Calculated properties

gaseous ZrMeCl (name: chloro(methyl)zirconium) was studied in ωB97X-D3(BJ) (remark: a ground state's spin is unsure), where its distance between Zr and C equals 2.204 angstrom, its distance between Zr and Cl equals 2.358 angstrom and its θ(C–Zr–Cl) equals 126 degrees.